Calculated properties

[LAK ΔSCF on r²SCAN geometries] amorphous In-Zn oxide (In:Zn = 1:1), Zn atom (neighbours O at 1.93, 1.97 and 2.20 Å; H at 1.59 Å; nearest metal Zn at 2.78 Å; 1.59 Å from the defect) at an O vacancy with one H 2.2 Å away (charge -1; as H on metal; the missing O was bonded to 2 In and 1 Zn; the metals nearest to the vacant site are In at 1.6 Å, In at 1.8 Å, Zn at 2.3 Å, In at 3.2 Å and In at 3.3 Å) (remark: not checked against measurements; a learned potential made the glass; the structure isn't a minimum in HSE06; it may ionize in a larger cell; metals trap two of the electrons, and in HSE06 such forms are almost never as stable as charge +1; without the cell's charged background, about 0.2 eV higher per unit of positive charge): core-level Zn 2p binding-energy shift (relative to its element's mean in the defect-free film) = 0.33 eV
[HSE06] H_O in a-InWO (In:W = 14:1) (remark: a learned potential made the glass; not checked against measurements; leaves out levels buried in the valence band; some of its traps are shallow in r2SCAN, and may ionise in a larger cell): standard deviation over sites of the filled Kohn-Sham defect level (charge -1) = 0.40 eV
[r²SCAN ΔSCF on r²SCAN+rVV10 geometries] hydroxylated hexagonal La2O3(0001), with 10.0 OH per nm², Cl atom (bonded to 3 La of the surface) of reacted Cl2 (split into 2 × Cl (on La)), coverage 0.83 per nm² (remark: not checked against measurements; one of several forms of this termination; the surface is metastable, as it has a lower form; other products may be lower): initial-state part of the Cl 2p3/2 shift (relative to Cl bonded to Cl in gaseous Cl2) = -3.89 eV
[r²SCAN + T-matrix and Boltzmann transport] ZnTe (space group F-43m, #216), Sb_Zn center, q = +1, defect density 1×10²⁰ cm⁻³, RTA at 300 K, without phonon-carrier scattering (remark: this method missed its lab check on dopants that give free carriers; the defect's scattering is probably a little low): phonon frequency (below which 50% of the heat is carried) = 1.6 THz, phonon mean free path (below which 50% of the heat is carried) = 67 nm